Calculated properties

LaO⁻ + Br dissociation channel of electron attachment to an isolated LaOBr molecule; B2GP-PLYP-D3(BJ)//ωB97X-D3(BJ) (remark: not checked against measurements); thermodynamic threshold energy at 0 K 3.42 eV
B-doped Σ9 (221)[11̄0] symmetric tilt grain boundary of fcc Ir, solute coverage of one atom per 0.89 nm²; r²SCAN (remark: this method missed its lab check); lowest segregation energy, referenced to an interstitial site in bulk Ir (negative values favour segregation) -1.74 eV
monoclinic ZrO₂, Te(O), O sublattice position coordinated by 4 Zr atoms, mean separation 2.21 Å, total spin magnetization 1 μB (charge state +5), 0 μB (charge state +4), metastable state of the +4 defect; r²SCAN + one-dimensional multiphonon theory with HSE06 coupling (remark: it has rearranged away from the named sites; one charge is never the lowest (negative U); an unsure charge correction; the host also self-traps holes; the repulsion is overstated; depends on where the coupling is taken; such values missed their lab check badly, and real capture can be far faster); σp(T = 300 K) for direct multiphonon capture of a hole at a defect of charge +4 3.5e-22 cm²
Ru at the symmetric Σ5 (310)[001] tilt GB in Mo (bcc), boundary loaded with 1.27 solute atoms per nm²; r²SCAN (remark: this method missed its lab check); impurity segregation energy at its preferred segregation site, relative to its preferred site in bulk molybdenum (negative if bound) -0.68 eV
decomposition of surface-bound CH₂C(CH)CH₂O to surface-bound CH₂C(C)CH₂O and hydrogen adatom on Ru(101̄5); harmonic transition-state theory on RPBE//rev-vdW-DF2; log10 k_fwd (s⁻¹) at 200 °C 13.0; log10 k_fwd (s⁻¹) at 300 °C 13.1; log10 k_fwd (s⁻¹) at 400 °C 13.1; log10 kb (s⁻¹ per site, unit coverages) at 300 °C 4.6
O interstitial in amorphous In-Ga-O (In:Ga = 1:2), charge -2, as an oxide ion, with O bonded to Ga at 1.88 Å, Ga at 1.92 Å, Ga at 1.92 Å; r²SCAN (remark: a learned potential made the glass); harmonic wavenumber of the highest localised defect vibration (host immobilised) 626 1/cm; Bader partial charge on that oxygen -1.31 e
Al(CH₂CHCH₂)Cl₂/NiAl(110) with mixed Al/Ni termination; r²SCAN+rVV10//rev-vdW-DF2 (remark: the same calculation in rev-vdW-DF2 missed its lab check on binding energies); harmonic Gibbs free energy of adsorption at 10 Pa and 200 °C -0.63 eV; harmonic Gibbs free energy of adsorption at 10 Pa and 300 °C -0.34 eV; harmonic Gibbs free energy of adsorption at 10 Pa and 400 °C -0.05 eV
decomposition of surface-bound CH₃CHOH to surface-bound CH₃CHO and hydrogen adatom on Cu(111); r²SCAN+rVV10//rev-vdW-DF2 (remark: not checked against measurements); reaction energy with each species adsorbed separately -0.34 eV
a-GaZnO (Ga:Zn = 1:1), Zn atom (bonded to 4 O; 2.97 Å from the defect) at interstitial H (charge -1; as a hydroxyl; nearest metals Ga at 2.3 Å, Zn at 2.5 Å, Zn at 2.8 Å, Zn at 2.9 Å and Zn at 3.0 Å); HSE06 on r²SCAN geometries (remark: such values missed their lab check; a learned potential made the glass; metals trap two of the electrons, and in HSE06 such forms are almost never as stable as charge +1; includes a lasting rearrangement of the glass); ⁶⁷Zn NQCC (C_Q) 18.6 MHz
an isolated pair of neutral B atoms, lowest electronic state found, relative to the separate atoms; scalar-relativistic CCSD(T) (remark: not checked against measurements); V(r = 0.25 Å) 445.7 eV; V(r = 0.3 Å) 298.5 eV; V(r = 0.35 Å) 207.2 eV; V(r = 0.4 Å) 148.8 eV; V(r = 0.45 Å) 110.4 eV; V(r = 0.5 Å) 84.41 eV
gaseous GeH2F2; PBE0-D3(BJ); dipole moment 2.71 D; highest occupied molecular orbital eigenvalue, ε_HOMO -10.07 eV; calculated H-L gap 9.62 eV; zero-point vibrational correction 53.7 kJ/mol; standard molar entropy at 298 K 277 J/(mol K); harmonic wavenumber of the most intense infrared absorption 717 1/cm
monoclinic HfO₂ (P21/c) alloyed with Y and P at 9.38% and 9.38% of the metal sites, respectively, fully relaxed, single Hf₂₆Y₃P₃O₆₄ SQS; r²SCAN; tr(ε^S)/3 (static, relative) 18.0; ε_min^S (static, smallest principal value) 15.2; intermediate principal component of the static permittivity tensor (clamped) 16.1; largest principal static dielectric constant at fixed strain 22.8